Computed values

compound & space group & system & theory & volume [Å³/atom] \\
\hline
La4PbSb2 & I-42d, no. 122 & under biaxial strain of +0.8% in the (001) plane & DFT (PBE) & 33.8 \\